DFT results

GGA-PBEsol gives Zr3Cu2Au2Pb2 (Amm2) a volumetric mass density of 11.72 g cm⁻³, a mean nearest-neighbor separation of 2.636 angstrom, an a-axis length of 4.165 angstrom, a cell length b of 12.04 angstrom, a c-axis lattice parameter of 6.827 angstrom and a mean interatomic distance between copper and its 6 nearest neighbouring atoms of 2.608 angstrom.